First-principles data

PET-OMat-S (machine-learned potential) run on In5AuSc (P4/mmm), Hg at the In position (11-fold site), 1 in 20 finished: energy of substitution = 0.0 eV
HSE06+D3(BJ) run on Mo2WS6 (Cm), neutral vacant S site (site 2 of 4), 36-atom cell, from the pure elements (remark: doubtful: it includes the strain energy of another functional's geometry) finished: E_f = 3.8 eV
HSE06 run on Fe3Pd5 (P4/mmm), (110) surface, 5.7 Å film finished: net magnetic moment μ = 1.5 μB/atom
LDA run on WTa5 (Cmmm), (0 1 0) facet, 20.8 Å film finished: work function φ = 5.0 eV